First-principles data

formula & symmetry & functional & remark & result \\
\hline
ZrBi$_{2}$BaO$_{6}$ & R$\bar{3}$ & LDA & - & atomic volume 16.6 Å³/atom \\
PbKSeI & R3m & PBEsol & doubtful & m$_{h}$* (harmonic average over directions) 1.187 m0 \\
BiAuCu$_{2}$Se$_{4}$ & I$\bar{4}$2m & BEEF-vdW & - & formation enthalpy -0.11 eV/atom \\
MoTiCN & I$\bar{4}$m2 & HSE03 & - & density of states within about 0.2 eV of the Fermi energy 0.486 states/eV per atom \\